r2SCAN+rVV10 gives a neutral zirconium monovacancy (V_Zr) in F6FeZr (Fm-3m) (cell size N_atoms = 32) (remark: doubtful: the run may have ended in a false, metastable or unconverged electronic or spin state) an average DOS within approximately ±0.4 eV of the Fermi level of 0.241 states/eV per atom.

r2SCAN+SOC predicts that Bi2Hf3P2Zr (P3m1) has an average DOS within approximately ±0.4 eV of the Fermi level of 0.285 states/eV per atom.

r2SCAN+rVV10 predicts that Pt6TiV (P4/mmm) has an average DOS within approximately ±0.4 eV of the Fermi level of 0.646 states/eV per atom, a spin polarization around the Fermi energy of 44.36 % and a max. atomic spin moment m_s of 1.807 Bohr magnetons.

HSE gives substitutional oxygen on the nitrogen site (O_N) (site 2 of 3) in N5Ti2W3 (P-6m2) (substituted fraction x = 1/20) an average DOS within approximately ±0.4 eV of the Fermi level of 0.252 states/eV per atom.

r²SCAN predicts that TiNb2Sb (P42/mmc) has an average DOS within approximately ±0.4 eV of the Fermi level of 1.013 states/eV per atom.

GGA-PBEsol gives a neutral Hf vacancy in HfZrN2 (P-6m2) (48-atom cell) an average DOS within approximately ±0.4 eV of the Fermi level of 0.261 states/eV per atom.

r2SCAN+SOC predicts that substitutional aluminum on the platinum site (Al_Pt) in CaPt2Y (Fm-3m) (substituted fraction x = 1/16) has an average DOS within approximately ±0.4 eV of the Fermi level of 0.456 states/eV per atom.

r²SCAN gives a neutral In-on-Sn antisite (next to 3 Ag, 3 In and 6 Sn) in Ag3In7Sn2 (P3m1) (36-atom cell) an average DOS within approximately ±0.4 eV of the Fermi level of 0.377 states/eV per atom.

GAM gives substitutional silicon on the carbon site (Si_C) in C2Nb2Ti (C2/c) (substituted fraction x = 1/12) an average DOS within approximately ±0.4 eV of the Fermi level of 0.540 states/eV per atom.

HISS predicts that Pt5S4Se3Te3 (P1) has an average DOS within approximately ±0.4 eV of the Fermi level of 0.127 states/eV per atom.

rev-vdW-DF2 gives Zr2TiVC4 (R3m) an average DOS within approximately ±0.4 eV of the Fermi level of 0.291 states/eV per atom.

GGA-PBEsol gives Ga2La3Ni4 (C2/m) an average DOS within approximately ±0.4 eV of the Fermi level of 0.784 states/eV per atom.

r²SCAN gives Hf5N8V2Zr (P4mm) an average DOS within approximately ±0.4 eV of the Fermi level of 0.477 states/eV per atom.

LDA predicts that Pt4SSe6Te (Cm) (remark: doubtful) has an average DOS within approximately ±0.4 eV of the Fermi level of 0.262 states/eV per atom.

HSE predicts that a neutral titanium monovacancy (V_Ti) in Co4IrRu2Ti (C2/m) (cell size N_atoms = 32) has an average DOS within approximately ±0.4 eV of the Fermi level of 0.415 states/eV per atom, a spin polarization around the Fermi energy of 5.14 % and a max. atomic spin moment m_s of 2.031 Bohr magnetons.

r²SCAN gives Sn substituting for Bi in Sc2PBi (P63/mmc) (1 in 8) an average DOS within approximately ±0.4 eV of the Fermi level of 0.479 states/eV per atom.

LDA predicts that a neutral indium-on-silver antisite defect (In_Ag) (6-fold site) in Ag8In3Sr3 (C2/m) (cell size N_atoms = 28) has an average DOS within approximately ±0.4 eV of the Fermi level of 0.439 states/eV per atom.

GGA-PBEsol predicts that substitutional nickel on the copper site (Ni_Cu) in CoCuSn4 (P4/mmm) (substituted fraction x = 1/4) has an average DOS within approximately ±0.4 eV of the Fermi level of 0.454 states/eV per atom.

LDA predicts that substitutional copper on the nickel site (Cu_Ni) in MgNi2P2 (I4/mmm) (substituted fraction x = 1/10) has an average DOS within approximately ±0.4 eV of the Fermi level of 0.394 states/eV per atom.

HSE gives a neutral nickel monovacancy (V_Ni) in As2Ni4Sc (P4_2/mnm) (cell size N_atoms = 28) an average DOS within approximately ±0.4 eV of the Fermi level of 0.493 states/eV per atom.

HSE gives Ag substituting for Sn (site 1 of 3) in Sn5HgSe6 (C2/m) (1 in 15) an average DOS within approximately ±0.4 eV of the Fermi level of 0.202 states/eV per atom.

HSE gives As2MgZr2 (P4/mbm) an average DOS within approximately ±0.4 eV of the Fermi level of 0.309 states/eV per atom.

GAM predicts that substitutional platinum on the silver site (Pt_Ag) (site 1 of 3) in Ag5In3 (Cmmm) (substituted fraction x = 1/20) has an average DOS within approximately ±0.4 eV of the Fermi level of 0.340 states/eV per atom.

r²SCAN gives substitutional zinc on the germanium site (Zn_Ge) in Al4GePt3Sr2 (P-4m2) (substituted fraction x = 1/4) an average DOS within approximately ±0.4 eV of the Fermi level of 0.462 states/eV per atom.